* ordered CdTe0.5S0.5 [P-4m2]: Stillinger-Weber (force field) E_mix (ref. CdTe and CdS, both F-43m) 37.15 meV/atom